We ran r²SCAN on a near-interfacial V_Ge center in a GeO₂-on-Ge(001) stack (0.9 Å into the Ge from interface 1, at a site bonded to 2 Ge + 2 O) (remark: one site in one model; a metastable level in HSE06; includes a wider rearrangement of the stack; the carrier is trapped on other atoms nearby; not converged with the cell's size; the same calculation in HSE06 missed its lab check) and found that its -1/-2 CTL with respect to the VBM of Ge is 0.11 eV.
When interstitial H in the SiO₂/Ge(001) interface region (d = 1.0 Å from interface 2 into a-SiO₂, bonding: 1 O (q = +1), 1 Ge (q = -1)) is calculated with r²SCAN (remark: one site in one model; a metastable level in HSE06; its rebonding leaves an atom further out short of a bond; the H stays a proton, with its electrons on the stack's own atoms; its depth differs with its charge; the same calculation in HSE06 missed its lab check), the 0/-1 CTL with respect to the VBM of Ge is 0.08 eV.